Simulation summary

- surface-bound CH3C(CH2)CH2 on (001)-oriented, Mo/N-terminated beta-phase Mo2N: rev-vdW-DF2 (remark: this method missed its lab check) formation energy ΔEf with respect to gaseous CH4 and H2 1.95 eV
- adsorption system BOC(CH3)(CHC(CH3)(O)) on ruthenium (10-15): r2SCAN+rVV10//rev-vdW-DF2 (remark: the same calculation in rev-vdW-DF2 missed its lab check) formation energy w.r.t. BH3(g) + H2O(g) + CH4(g) + H2(g) 1.30 eV
- SiI2OC(CH3)(CHC(CH3)(O)) on the Si-terminated NiSi2(111) surface: optB88-vdW//rev-vdW-DF2 (remark: the same calculation in rev-vdW-DF2 missed its lab check) formation energy against CH4(g), H2O(g), SiH4(g), HI(g) and H2(g) 0.86 eV
- adsorbed SiH3 on W(110): RPBE//rev-vdW-DF2 (remark: the same calculation in rev-vdW-DF2 missed its lab check) formation energy ΔEf with respect to gaseous SiH4 and H2 -1.83 eV
- F_O in amorphous Ga-Zn oxide (Ga:Zn = 5:1), in place of an O atom that had three Ga neighbors at 1.85, 1.85 and 1.89 Å, Fermi level at the bottom of the conduction band, with 1/2 F2 and 1/2 O2 as references: r2SCAN meta-GGA (remark: a learned potential made the glass; not checked against measurements; one site in one model; a lower form of another sort isn't counted) formation energy at charge +1 0.61 eV
- O adatom on the Si-terminated (10-12) surface of NbSi2: RPBE//rev-vdW-DF2 (remark: the same calculation in rev-vdW-DF2 missed its lab check; the surface itself rearranges) formation energy ΔEf with respect to gaseous H2O and H2 -0.98 eV
- Mo(PF3)4 on a tetragonal MoSi2(110) surface terminated by both Mo and Si atoms: optB88-vdW//rev-vdW-DF2 (remark: the same calculation in rev-vdW-DF2 missed its lab check) energy of formation from Mo(s), HF(g), PH3(g) and H2(g) -10.08 eV
- Ta(C2H5)I4 adsorbed on Al-terminated Al3Ta(110): r2SCAN+rVV10//rev-vdW-DF2 (remark: the same calculation in rev-vdW-DF2 missed its lab check) energy of formation from Ta(s), CH4(g), HI(g) and H2(g) -3.66 eV
- an interstitial O2 molecule in amorphous In-Ga-Zn oxide (In:Ga:Zn = 2:1:3), at a site beside a void where it rests at charge 0 as a triplet O2 molecule, with O bonded to Zn at 2.32 Å, and O bonded to Zn at 2.35 Å, Fermi level at the conduction band minimum, against O2 gas: HSE06 (relaxed in HSE06) (remark: a learned potential made the glass; not checked against measurements, and a related check on crystals missed; without dispersion; one site in one model; includes a lasting rearrangement of the glass) formation energy at charge 0 2.01 eV
- AlHI adsorbed on Al/Sc-terminated Al3Sc(111): rev-vdW-DF2 (remark: this method missed its lab check) reaction energy for formation from Al(s) and HI(g) -1.92 eV
- adsorbed HCO on Mo(111): rev-vdW-DF2 (remark: this method missed its lab check) reaction energy to form it from the gases CH4, H2O and H2 0.75 eV
- single absorbed water molecule in amorphous InGaZnO4 (as H2O or 2 OH), at a site beside a void where it rests at charge 0 as two hydroxyls, with O bonded to Zn at 2.01 Å, Zn at 2.06 Å, In at 2.20 Å, and O bonded to Ga at 2.02 Å, In at 2.12 Å, Fermi level at the conduction band minimum, against water vapour: HSE06 (relaxed in HSE06) (remark: a learned potential made the glass; not checked against measurements, and a related check on crystals missed; without dispersion; one site in one model) formation energy at charge 0 -0.83 eV